Q: What does rev-vdW-DF2 give for the reaction cod* → cyclo[CCH2CH2CHCHCH2CH2CH]* + H* on Ru(0001) (cod: 1,5-cyclooctadiene)?
A: The C-H separation at the saddle point for the dissociating bond is 1.54 angstrom, the ν‡ (magnitude of the imaginary frequency, fixed slab) is 784 cm-1, the net adsorbate charge at the transition state from Bader analysis is -0.64 e and the change in forward activation energy on including zero-point energy is -0.12 eV.

Task: estimate the rev-vdW-DF2 result for the surface reaction CHC(O)CHC(C)O_ads → CC(O)CHC(C)O_ads + H_ads on single-crystal Mo(111).
Answer: C-H separation at the saddle point for the dissociating bond 1.41 angstrom, ν‡ (magnitude of the imaginary frequency, fixed slab) 738 cm-1, net adsorbate charge at the transition state from Bader analysis -3.05 e and change in forward activation energy on including zero-point energy -0.18 eV

Task: estimate the rev-vdW-DF2 result for CH2NCH2* + O* → CH2NCH* + OH* on Cu(111).
Answer: C-H separation at the saddle point for the dissociating bond 1.44 angstrom, H-O separation at the saddle point for the nascent bond 1.23 angstrom, ν‡ (magnitude of the imaginary frequency, fixed slab) 1465 cm-1, net adsorbate charge at the transition state from Bader analysis -1.27 e and change in forward activation energy on including zero-point energy -0.16 eV

Q: What does rev-vdW-DF2 give for the reaction Sc(CH3CH(CH2)CH3)I2* → Sc(CH3C(CH2)CH3)I2* + H* on Al/Sc-terminated Al3Sc(111) (remark: the barrier may be too low, as DFT didn't follow the whole path)?
A: The C-H separation at the saddle point for the dissociating bond is 1.69 angstrom, the ν‡ (magnitude of the imaginary frequency, fixed slab) is 648 cm-1, the net adsorbate charge at the transition state from Bader analysis is -0.54 e and the change in forward activation energy on including zero-point energy is -0.15 eV.